Formula	Space group	Case	Theory	Remark	Result
InAlTe3	P2_1/m, No. 11	+1.2% shear strain between [010] and [001]	MACE-MPA-0+D3(BJ) (machine-learned potential)	-	E(ε) − E(0) 0.114 meV/atom; shear component of the stress tensor 0.093 GPa
LiNbO3-type zinc metagermanate	-	+2% uniaxial strain along [11-20], other dimensions held	rigid-ion Morse (force field)	-	E(ε) − E(0) 4.792 meV/atom; σ (uniaxial, tension positive) 7.866 GPa
InGa2AlP4	P-4m2, No. 115	+1% biaxial strain in the (001) plane	optB86b-vdW	-	E(ε) − E(0) 1.538 meV/atom; average in-plane stress (tensile positive) 1.137 GPa
NiSi2 (nickel disilicide)	Fm-3m, No. 225	+2.4% biaxial strain in the (111) plane	GFN1-xTB (tight binding)	-	E(ε) − E(0) 6.406 meV/atom; average in-plane stress (tensile positive) 2.609 GPa
tetragonal lead titanium oxide	-	-1% biaxial strain in the (110) plane	LDA	doubtful: it relaxed to a cell whose proportions differ from the given one's by over 8%	E(ε) − E(0) 1.896 meV/atom; average in-plane stress (tensile positive) -2.419 GPa
ZnO (zinc(II) oxide)	F-43m, No. 216	+1.5% uniaxial strain along [001]	r2SCAN	-	E(ε) − E(0) 0.427 meV/atom; σ (uniaxial, tension positive) 0.824 GPa
B5Bi2As2Sb	R3m	+2% biaxial strain in the (0001) plane, other dimensions held	r2SCAN+SOC	-	E(ε) − E(0) 11.01 meV/atom; average in-plane stress (tensile positive) 4.846 GPa
InAl2N3	P-3m1, No. 164	+0.8% uniaxial strain along [11-20]	SG4	-	E(ε) − E(0) 0.693 meV/atom; σ (uniaxial, tension positive) 3.005 GPa
PbCd3Se2S2	C2, No. 5	+4.5% shear strain between [001] and [010]	PBEsol	-	E(ε) − E(0) 1.979 meV/atom; shear component of the stress tensor 0.507 GPa
Li3NbO4	I4/mmm	+1.5% biaxial strain in the (110) plane, other dimensions held	PET-OMat-S+D3(BJ) (machine-learned potential)	-	E(ε) − E(0) 3.484 meV/atom; average in-plane stress (tensile positive) 4.183 GPa
rock-salt HfN	Fm-3m	+5.4% shear strain between [110] and [001]	r2SCAN	doubtful	E(ε) − E(0) 12.37 meV/atom
ZrSn3S7Se	P3m1, No. 156	+3.38% shear strain between [11-20] and [1-100]	rVV10	-	E(ε) − E(0) 3.635 meV/atom; shear component of the stress tensor 1.442 GPa
La2MnCoSi6	Amm2, No. 38	-2.25% biaxial strain in the (001) plane	MACE-MPA-0 (machine-learned potential)	-	E(ε) − E(0) 10.30 meV/atom; average in-plane stress (tensile positive) -4.408 GPa
rock-salt tin monotelluride	Fm-3m, No. 225	+2% biaxial strain in the (111) plane, other dimensions held	r2SCAN	-	E(ε) − E(0) 7.664 meV/atom; average in-plane stress (tensile positive) 1.836 GPa
wurtzite AlAs	P63mc	+1.2% uniaxial strain along [0001]	AM05	-	E(ε) − E(0) 1.317 meV/atom; σ (uniaxial, tension positive) 1.558 GPa
ZrTiSi	I4/mmm, No. 139	-1.2% biaxial strain in the (001) plane	PET-OMat-S (machine-learned potential)	-	E(ε) − E(0) 4.190 meV/atom; average in-plane stress (tensile positive) -3.224 GPa
open-framework Si (Si24)	Cmcm	+1% biaxial strain in the (010) plane	r2SCAN	-	E(ε) − E(0) 2.453 meV/atom; average in-plane stress (tensile positive) 1.779 GPa
GaAlP2	P3m1, No. 156	+1% uniaxial strain along [11-20]	MACE-MPA-0 (machine-learned potential)	-	E(ε) − E(0) 0.737 meV/atom; σ (uniaxial, tension positive) 1.124 GPa
AgHg2GaTe4	I-42m, No. 121	+2.4% biaxial strain in the (001) plane	PET-OMAD-S+D3(BJ) (machine-learned potential)	-	E(ε) − E(0) 3.809 meV/atom; average in-plane stress (tensile positive) 0.762 GPa
L12-ordered Fe3Pt	-	+1.5% biaxial strain in the (111) plane	HSE06	doubtful: the cells may be in different spin or electronic states, so their differences needn't come from the stated change	E(ε) − E(0) -83.06 meV/atom; average in-plane stress (tensile positive) -6.429 GPa
GeSi2	P-3m1	+1% biaxial strain in the (0001) plane, other dimensions held	r2SCAN	-	E(ε) − E(0) 2.821 meV/atom; average in-plane stress (tensile positive) 2.216 GPa
zinc-blende cadmium(II) sulfide	F-43m, No. 216	-1% uniaxial strain along [001]	LAK	-	E(ε) − E(0) 0.197 meV/atom; σ (uniaxial, tension positive) -0.210 GPa
Cs2MoF5	P4/mmm, No. 123	+0.75% biaxial strain in the (001) plane	PET-OMat-S (machine-learned potential)	not the ground state	E(ε) − E(0) 0.279 meV/atom; average in-plane stress (tensile positive) 0.239 GPa
CaBi	P6_3/mmc, No. 194	-0.8% biaxial strain in the (0001) plane	PBEsol	doubtful	E(ε) − E(0) 1.121 meV/atom
MgRh5	R32, No. 155	-2.4% biaxial strain in the (0001) plane	PET-OMat-S (machine-learned potential)	-	E(ε) − E(0) 18.18 meV/atom; average in-plane stress (tensile positive) -9.550 GPa
TiTaNi2Al4	Pmm2	-2% uniaxial strain along [001]	PET-OMat-S (machine-learned potential)	doubtful: it relaxed to a cell whose proportions differ from the given one's by over 8%	E(ε) − E(0) 2.689 meV/atom; σ (uniaxial, tension positive) -2.898 GPa
Sn2Si2Ge	R3m, No. 160	-2.4% uniaxial strain along [0001], other dimensions held	PET-OMat-S (machine-learned potential)	-	E(ε) − E(0) 5.557 meV/atom; σ (uniaxial, tension positive) -2.782 GPa
BeCdGeS3O	P1, No. 1	-1% biaxial strain in the (010) plane	r2SCAN	-	E(ε) − E(0) 1.340 meV/atom; average in-plane stress (tensile positive) -1.153 GPa
SrInClBr2	P2_1/m, No. 11	+2.4% biaxial strain in the (001) plane, other dimensions held	r2SCAN	-	E(ε) − E(0) 4.232 meV/atom; average in-plane stress (tensile positive) 0.776 GPa
Heusler Co2MnGa	-	-1% biaxial strain in the (111) plane	PET-OMat-S (machine-learned potential)	-	E(ε) − E(0) 3.240 meV/atom; average in-plane stress (tensile positive) -4.667 GPa
Al5C3N	P63mc	+1% uniaxial strain along [11-20], other dimensions held	PET-OMAD-S (machine-learned potential)	-	E(ε) − E(0) 1.077 meV/atom; σ (uniaxial, tension positive) 3.036 GPa
V3Al	Pm-3n, No. 223	+1.5% uniaxial strain along [110], other dimensions held	MACE-MPA-0 (machine-learned potential)	-	E(ε) − E(0) 1.458 meV/atom; σ (uniaxial, tension positive) 2.350 GPa